First-principles data

Q: What does r2SCAN-L give for NbSe$_8$TaTi$_2$ (Cm, no. 8) (remark: doubtful: it includes the strain energy of another functional's geometry)?
A: The energy relative to the composition-weighted average of TiNbSe$_4$ and TiTaSe$_4$ in their C2/m forms is -1.119 meV/atom.